Simulation summary

| Crystal | Symmetry | Method | Mean electron mass [electron masses] |
|---|---|---|---|
| H-lanthanum borate | - | r2SCAN meta-GGA | 3.00 |
| monoclinic Cu3NaF7 | C2/c, no. 15 | r2SCAN meta-GGA | 5.90 |